HSE03 predicts that PtMn (space group P4/mmm) (+3% biaxial strain in the (100) plane, other dimensions held) (remark: doubtful: the run may have ended in a false, metastable or unconverged electronic or spin state) has a density of states within about 0.4 eV of the Fermi level of 0.296 states/eV per atom.

HSE12s predicts that tetragonal TaCoNiGa intermetallic (space group P-42m, #111) has a density of states within about 0.4 eV of the Fermi level of 0.218 states/eV per atom, a spin polarisation near the Fermi level of 8.58 % and a largest spin moment on one atom of 1.771 μB.

DFT (PBEsol) predicts that monoclinic Sc3RuCoAl3Ga (space group Pm, #6) (33% unlike-species pairs, Pm ordering) has a density of states within about 0.4 eV of the Fermi level of 0.584 states/eV per atom and an energy relative to the P-6 order of 47.88 meV/atom.

TM predicts that tetragonal LaFe4Al8 intermetallic (space group I4/mmm, #139) (ε_biax = -1.5% in the (001) plane) has a density of states within about 0.4 eV of the Fermi level of 0.569 states/eV per atom, a spin polarisation near the Fermi level of -34.79 % and a largest spin moment on one atom of 1.541 μB.

r²SCAN+D3(BJ) predicts that PtTeSe (space group P-3m1) has a density of states within about 0.4 eV of the Fermi level of 0.325 states/eV per atom, a shear modulus (Hill average) of 32.34 GPa, a Young's modulus (Hill average) of 80.56 GPa, an elastic constant C11 of 171.8 GPa, an elastic constant C12 of 56.67 GPa and an elastic constant C13 of 33.98 GPa.

DFT (PBEsol) gives tetragonal ZrIr2SiGe (space group I4mm, #107) a density of states within about 0.4 eV of the Fermi level of 0.362 states/eV per atom.

r2SCAN meta-GGA predicts that MoMnAs (space group P-43m) (+0.75% uniaxial strain along [110]) has a density of states within about 0.4 eV of the Fermi level of 0.400 states/eV per atom, an energy relative to the unstrained cell of 0.521 meV/atom and a uniaxial stress, positive in tension of 1.454 GPa.

vdW-DF-cx gives tetragonal SrLa3Mg4 intermetallic (space group I41/amd, #141) a density of states within about 0.4 eV of the Fermi level of 1.032 states/eV per atom.

r²SCAN+rVV10 gives trigonal TaMo4S6Se4 (space group P3m1, #156) a density of states within about 0.4 eV of the Fermi level of 0.466 states/eV per atom.

HSE12s predicts that trigonal Ta2Sn2S7Se (space group P3m1, #156) (1 GPa) has a density of states within about 0.4 eV of the Fermi level of 0.255 states/eV per atom.

DFT (PBEsol) predicts that orthorhombic hafnium iridium palladium silicide Hf2IrPdSi2 (space group Pmn21, #31) has a density of states within about 0.4 eV of the Fermi level of 0.499 states/eV per atom and an energy relative to the P21/c order of 7.369 meV/atom.

DFT (PBEsol) predicts that trigonal Ta2W9Mo intermetallic (space group P-3m1, #164) (ε_biax = +1.6% in the (11-20) plane) has a density of states within about 0.4 eV of the Fermi level of 0.404 states/eV per atom, an energy relative to the unstrained cell of 12.24 meV/atom and a mean in-plane stress, positive in tension of 7.736 GPa.

DFT-LDA predicts that monoclinic Sr2Ge3Se8 (space group C2/m, #12) (2 GPa) has a density of states within about 0.4 eV of the Fermi level of 0.333 states/eV per atom.

r2SCAN meta-GGA predicts that monoclinic iron cobalt nickel boride Fe2CoNiB4 (space group Pm, #6) (Pm ordered phase) has a density of states within about 0.4 eV of the Fermi level of 0.422 states/eV per atom, a spin polarisation near the Fermi level of -4.79 %, a largest spin moment on one atom of 1.477 μB and an energy relative to the Amm2 order of -5.430 meV/atom.

r2SCAN meta-GGA gives tetragonal CrPt9Ag2 intermetallic (space group P4/mmm, #123) (opposite spins on successive (100) layers) a density of states within about 0.4 eV of the Fermi level of 0.942 states/eV per atom, a largest spin moment on one atom of 3.138 μB and an energy relative to the ferromagnetic start of 20.79 meV per Cr atom.

DFT (PBEsol) gives orthorhombic Ni3Pd3AgBi intermetallic (space group Amm2, #38) (non-spin-polarized) a density of states within about 0.4 eV of the Fermi level of 1.221 states/eV per atom and an energy relative to the ferromagnetic start of 2.08 meV per Ni atom.

MS-PBEl gives Ca4ZnCu5Al2 (space group Amm2) a density of states within about 0.4 eV of the Fermi level of 0.460 states/eV per atom.

vdW-DF2 gives monoclinic SnPt2SeS2 (space group C2/m, #12) a density of states within about 0.4 eV of the Fermi level of 0.202 states/eV per atom.

r2SCAN meta-GGA gives orthorhombic niobium vanadium titanium oxide NbVTi2O8 (space group C222, #21) (in the NbWTi2O8 lattice) a density of states within about 0.4 eV of the Fermi level of 0.236 states/eV per atom, a spin polarisation near the Fermi level of 95.57 % and a largest spin moment on one atom of 1.669 μB.

HSE06 hybrid DFT predicts that MgCu5S5Se (space group P3m1) has a density of states within about 0.4 eV of the Fermi level of 0.509 states/eV per atom.

AM05 gives orthorhombic YPtSiGe (space group Amm2, #38) a density of states within about 0.4 eV of the Fermi level of 0.340 states/eV per atom.

HISS predicts that orthorhombic Ti6CuRhPt4 intermetallic (space group Pmmm, #47) has a density of states within about 0.4 eV of the Fermi level of 0.675 states/eV per atom.

rMGGAC gives tetragonal tungsten chromium platinum carbide WCr2PtC (space group P4/mmm, #123) ((001)-plane biaxial strain: +1%, cell clamped out of plane) a density of states within about 0.4 eV of the Fermi level of 0.624 states/eV per atom and a largest spin moment on one atom of 2.395 μB.

DFT (PBEsol) predicts that trigonal Ba2SrScTi2O9 (space group P-3m1, #164) has a density of states within about 0.4 eV of the Fermi level of 0.503 states/eV per atom.